First-principles data

Formula	System	Theory	Remark	Result
(101) face of α-cristobalite (SiO2) bearing 4.9 single silanols (≡Si–OH) per square nanometre	reaction Sn-O-H* + SiCl4 → Sn-O-SiCl3* + HCl (next cycle's ligand exchange; following O-H* + SnCl4 → O-SnCl3* + HCl and then O-SnCl3* + H2O → O-SnCl2(OH)* + HCl and then O-SnCl2(OH)* + H2O → O-SnCl(OH)2* + HCl and then O-SnCl(OH)2* + H2O → O-Sn(OH)3* + HCl; the grafted Sn is bonded to one O and one OH of the surface), simulation cell of area 1.63 nm²	transition-state theory on r2SCAN+rVV10	this method missed its lab check on barriers; a higher saddle may lie on the way; the starting surface has a lower form	log10 of the first-order rate constant in s⁻¹ for barrier crossing from the adsorbed state at 300 °C 7.7; log10 of the first-order rate constant in s⁻¹ for barrier crossing from the adsorbed state at 400 °C 8.2
clean GaN(0001)-(2×2) surface with Ga adatoms	reaction B(C2H5)3(g) → B(C2H5)2* + C2H5* (dissociative adsorption; B(C2H5)2 goes to the Ga adatom and C2H5 to the Ga rest atom) at an adatom and the nearest rest atom (bare Ga and bare Ga), surface supercell of 1.05 nm²	transition-state theory on ωB97M-V//r2SCAN+rVV10	r2SCAN+rVV10 missed its lab check on barriers	log₁₀ of the first-order rate constant for reaction from the adsorbed state, in s⁻¹, at 700 °C 9.3; log₁₀ of the first-order rate constant for reaction from the adsorbed state, in s⁻¹, at 900 °C 10.0; log₁₀ of the first-order rate constant for reaction from the adsorbed state, in s⁻¹, at 1100 °C 10.5